Computed values

triclinic VTiO<sub>3</sub> [P1] by r2SCAN (remark: not the ground state) -> lattice parameter along the a axis 5.055 angstrom, unit cell dimension b 5.475 angstrom, cell length c 7.457 angstrom
trigonal NaKPH [P3m1] by PET-MAD-S 1.6 (machine-learned potential) -> atomic volume 22.7 Å^3/atom
tetragonal Ga<sub>4</sub>Ti<sub>2</sub>Sc [I4/mmm], (101) slab, d<sub>slab</sub> = 4.2 Å by PBEsol -> surface formation energy 1.65 J/m^2
tetragonal CuNb<sub>2</sub> [I4/mcm], (101) slab, d<sub>slab</sub> = 9.5 Å by PBEsol -> calculated E<sub>g</sub> 0.00 eV
monoclinic AgCrP<sub>2</sub>S<sub>6</sub> (silver chromium thiophosphate) [P2/c], 2D form, 1-layer by LDA (remark: not the ground state) -> maximum local spin moment 3.194 μ_B
tetragonal Al<sub>4</sub>CuCo<sub>2</sub>Ru [I4/mmm] by PBEsol -> bulk elastic modulus 184 GPa
monoclinic Bi<sub>2</sub>Mg<sub>2</sub>Sr [C2/m] by WC (remark: doubtful: it includes the strain energy of another functional's geometry) -> formation energy per atom -0.55 eV/atom
LiBaP [P-6m2], Sr substituting for Ba, 1 in 8 by HISS -> calculated largest eigenvalue gap in the neighborhood of the Fermi level 1.622 eV, calculated energy of the lowest unoccupied state relative to the highest occupied state 1.622 eV
orthorhombic SnCu<sub>4</sub>Ba<sub>2</sub>Ge<sub>3</sub> [C222] by HISS -> density of states within about 0.4 eV of the Fermi energy 0.407 states/eV per atom
tetragonal ZnCa<sub>4</sub>Ba [P4/mmm], neutral B interstitial defect (B<sub>i</sub>), 24-atom supercell, elemental reference states by PBEsol -> defect formation energy 0.93 eV
hexagonal Sn<sub>2</sub>Al<sub>3</sub>CoSc<sub>3</sub> [P-62m], (10-10) slab, d<sub>slab</sub> = 6.0 Å by HSE06 -> density of states within about 0.2 eV of the Fermi energy 0.408 states/eV per atom
CoPt5 [P-62m], (10-10) surface, 16.4 Å film by HSE06 -> net magnetic moment μ 0.78 μB per atom